| Crystal | Case | Theory | Remark | Smallest-magnitude principal component of the indium-115 hyperfine interaction [MHz] | A(¹¹⁵In) principal value (second largest in magnitude) [MHz] | Largest-magnitude principal component of the indium-115 hyperfine interaction [MHz] |
|---|---|---|---|---|---|---|
| c-indium sesquioxide | substitutional C impurity at the O site neighboring a substitutional F impurity at the O site, charge 0, spin 1/2, about C1 symmetry, nucleus: In with 5 O at 2.18 to 2.21 Å and 1 C at 2.33 Å, 2.33 Å from the atom with the most spin | HSE06 | this charge is never the stable one; the isotropic part lacks core polarization | 340 | 343 | 456 |